Simulation summary

Calculations on Mg3Zn3SSe5 (space group Cm, #8) (ε_biax = +1.5% in the (001) plane) with LDA yield an electron band mass of 0.13 mₑ. With PBEsol, we obtain for cubic SnTe (+2% (110) biaxial strain, out-of-plane dimension fixed) an energy difference ΔE with respect to the unstrained lattice of 7.736 meV atom⁻¹ and an average in-plane normal stress (+ tensile, − compressive) of 2.024 GPa. With RPBE, we obtain for LaYNb2O8 (space group I-4, #82) (remark: doubtful: it includes the strain energy of another functional's geometry) a formation energy of -3.02 eV per atom. With LDA, we obtain for Al4TeSe2S (space group P3m1, #156) a harmonic average of the effective mass of holes over crystal directions of 0.302 mₑ. With SevenNet-0 (machine-learned potential), we obtain for CdZnIn4O8 (space group F-43m) a polycrystalline P-wave velocity of 5.354 km/s, a transverse elastic wave velocity in the polycrystal of 2.550 km/s and a Debye temperature from elastic constants of 355.1 K. Calculations on WTiO4 (space group C2/m) (-1% biaxial strain in the (001) plane) with PBE yield an energy difference ΔE with respect to the unstrained lattice of 3.334 meV atom⁻¹ and an average in-plane normal stress (+ tensile, − compressive) of -4.126 GPa. With PBE, we obtain for HfTi4C2N3 (space group Imm2) (-2% biaxial strain in the (001) plane) a largest Ti–ligand distance in the first coordination shell of 2.244 Å and a lattice strain Δd/d_0 of the (001) planes of 1.156 %. With PBEsol, we obtain for rhombohedral double perovskite Ba2BiTaO6 (+2.4% (10-10) biaxial strain, out-of-plane dimension fixed) a minimum distance from O to its nearest neighbors of 2.011 Å and a largest O–ligand distance in the first coordination shell of 2.017 Å. Calculations on CuZn (space group P4/mmm, #123) with PBE+D3(BJ) (remark: doubtful: it includes the strain energy of another functional's geometry) yield a formation energy of -0.10 eV per atom. Experimentally, CuZn (β′, Pm-3m) has a formation enthalpy of -23.45 kJ/mol (298 K). With PBE, we obtain for IrAl (space group Pm-3m, #221) (same cell size and shape as NiAl) (remark: doubtful) a mean density of states in a window of roughly ±0.2 eV centred on E_F of 0.166 states/eV per atom and a mean magnitude of the group velocity on the Fermi surface of 5.895 10⁵ m/s. With r2SCAN+rVV10, we obtain for a sheet of SnSSe (in-plane strain: -1.6%, biaxial) (remark: doubtful) a conduction band minimum below the vacuum level of 5.24 eV. With r2SCAN, we obtain for NaBiTeSe (space group P3m1) (P3m1 order with 17% unlike pairs) (remark: doubtful: it includes the strain energy of another functional's geometry) a formation energy of -0.57 eV per atom. With MACE-MPA-0 (machine-learned potential), we obtain for a sheet of LaBr2 (in-plane strain: +1%, biaxial) an energy difference ΔE with respect to the unstrained lattice of 1.014 meV atom⁻¹ and a mean in-plane 2D stress (positive = tensile) of 0.330 N/m. Calculations on LaMnGa2 (space group P4/mmm, #123) (ε_biax = -2.4% in the (001) plane) with MACE-MPA-0 (machine-learned potential) yield an energy difference ΔE with respect to the unstrained lattice of 6.119 meV atom⁻¹ and an average in-plane normal stress (+ tensile, − compressive) of -1.919 GPa. With MACE-MPA-0 (machine-learned potential), we obtain for BaTi2HfO6 (space group R32, #155) a formation energy of -2.99 eV per atom. With r2SCAN, we obtain for LaScAl2O6 (space group Fm-3m, #225) an electron band mass of 0.79 mₑ. Calculations on Cu2InGaSe4 (space group I-4, #82) with RPBE+D3 yield an atomic volume of 23.3 Å^3/atom. With PET-OMAD-S (machine-learned potential), we obtain for cubic TlI (remark: doubtful: it includes the strain energy of another functional's geometry) a formation energy of -0.69 eV per atom. When TlI (Cmcm) is measured, the formation enthalpy is -123.8 kJ/mol (298 K). With PBE, we obtain for Sc2Ni2N3I3 (space group P-6m2, #187) a formation energy of 0.02 eV per atom. Calculations on Cu3In2AlO6 (space group P-3m1, #164) (ε_biax = -0.5% in the (10-10) plane) with PBEsol yield an energy difference ΔE with respect to the unstrained lattice of 0.667 meV atom⁻¹ and an average in-plane normal stress (+ tensile, − compressive) of -1.535 GPa. Calculations on NbNiAl2 (space group I-4m2, #119) with PBEsol yield a bulk modulus of 152 GPa. With LDA+SOC, we obtain for a sheet of LiBiBr4 (in-plane strain: +0.5%, biaxial) (remark: doubtful) a harmonic average of the effective mass of holes over crystal directions of 1.173 mₑ. Calculations on InAgSi2O6 (space group I-42m, #121) (12 GPa) with SevenNet-l3i5+D3(BJ) (machine-learned potential) yield an atomic volume of 8.8 Å^3/atom. Calculations on ilmenite-type MgSnO3 with rigid-ion Morse (force field) yield a C44 of 53.90 GPa, a Hill-averaged Poisson ratio of 0.301, a polycrystalline P-wave velocity of 6.607 km/s, a transverse elastic wave velocity in the polycrystal of 3.525 km/s and a Debye temperature from elastic constants of 520.2 K.